With r²SCAN, we obtain for AuBiSe2 in P3m1, No. 156 (under 2 GPa) a calculated band-gap energy of 0.00 eV. With MACE-MPA-0 (machine-learned potential), we obtain for Pb2SSe in R-3m, No. 166 (under 2 GPa) a volume of 27.6 Å3/atom. Calculations on KCdAs in P4/nmm, No. 129 with PBEsol yield an E_form of -0.41 eV atom⁻¹. With PBEsol, we obtain for RuCoIrSi6 in Imm2, No. 44 a volume of 14.1 Å3/atom.